DFT results

[r²SCAN] intermetallic MoPt4Ni3 (I4/mmm, #139), at 1.5 GPa: volume change = -0.572 %
[rVV10] 1T-VSe2, at 0.5 GPa: volume change = -1.299 %
[HSE06+D3] H8TiN2F6 (P-3m1, #164), at 2 GPa: volume change = -5.108 %
[HSE06+D3] LaFCl2 (R3m, #160), at 8 GPa: volume change = -18.58 %
[r²SCAN] MoRuIrO6 (P-3m1), at 4 GPa: volume change = -1.272 %
[r²SCAN] Ti3MoSi4C8 (R3m), at 1.5 GPa: volume change = -0.745 %
[GGA-PBEsol] CuCrTe2 (R-3m), at 8 GPa: volume change = -20.13 %
[r²SCAN] MgLa2 (I4/mmm), at 1.5 GPa: volume change = -4.755 %
[r²SCAN] intermetallic AgCu2Al4 (R-3m, #166), at 8 GPa: volume change = -6.106 %
[r²SCAN] Ga2AsBi (I-42d, #122), at 4.5 GPa: volume change = -6.743 %
[r²SCAN] intermetallic VRh (P4/mmm, #123), at 3 GPa: volume change = -1.155 %
[r²SCAN] calcium silver germanide (Ca4Ag3Ge) (R-3m, #166), at 1.5 GPa: volume change = -3.182 %
[r²SCAN] Mg4Hg2STe5 (P3m1, #156), at 1 GPa: volume change = -1.891 %
[r2SCAN+D3(BJ)] SO3 (P-42_1c, #114), at 1 GPa: volume change = -4.613 %
[r2SCAN+D3(BJ)] niobium tungsten zirconium sulfide (NbWZr2S8) (P3m1, #156), at 1 GPa: volume change = -2.380 %
[HSE] Ba3ZnP2O (P4/mmm, #123), at 1.5 GPa: volume change = -3.799 %
[r²SCAN] hafnium titanium carbide (HfTi5C4) (P3m1, #156), at 4 GPa: volume change = -2.537 %
[GGA-PBEsol] Mn2PtPdNi2 (P4/mmm), at 2 GPa: volume change = -1.056 %
[r²SCAN] intermetallic Sr3Rh7Cu2 (R-3m, #166), at 10 GPa: volume change = -6.425 %
[r²SCAN] intermetallic RhCu7 (P-6m2, #187), at 10 GPa: volume change = -5.806 %
[r²SCAN] Hf6NO (R-3), at 6 GPa: volume change = -3.465 %
[r²SCAN] Ga7NP3As3 (R3m, #160), at 3 GPa: volume change = -3.222 %
[r²SCAN] Hf3Zr6Ti3Fe2Se4 (P31m, #157), at 6 GPa: volume change = -4.135 %
[r²SCAN] Fe4CoNi15 (P4/mmm), at 3 GPa: volume change = -1.386 %
[r²SCAN] Ge2Si3C2 (R3m, #160), at 1.5 GPa: volume change = -1.302 %
[r²SCAN] tin germanide (SnGe5) (Cm, #8), at 1 GPa (remark: doubtful: the cell may not be fully relaxed): volume change = -1.678 %
[r²SCAN] Sn3Si3C8 (R3m), at 6 GPa: volume change = -3.153 %
[r²SCAN] lead tin titanium oxide (Pb2SnTi3O9) (P4/mmm, #123), at 2 GPa: volume change = -1.012 %
[HSE] Tl3WO3F3 (R3, #146), at 8 GPa: volume change = -16.66 %
[GGA-PBEsol] Fe4Co2PdNi (P4mm), at 2 GPa: volume change = -0.887 %
[r²SCAN] In7GaSb5As3 (P3m1, #156), at 4 GPa: volume change = -6.905 %
[HSE] huntite-type YAl3B4O12, at 4 GPa: volume change = -1.952 %